DFT results

r2SCAN+rVV10 run on KYGeSe4 (P2_1) finished: average K Bader charge = 0.84 e, average Y Bader charge = 1.98 e, average Ge Bader charge = 1.01 e, average Se Bader charge = -0.96 e
r2SCAN+SOC run on Ca3SbP (C2/m) finished: spin splitting of the valence band = 0.00 meV, spin-splitting parameter α of the valence band = 0.00 eV Å, conduction-band spin splitting = 0.00 meV, spin-splitting parameter α of the conduction band = 0.00 eV Å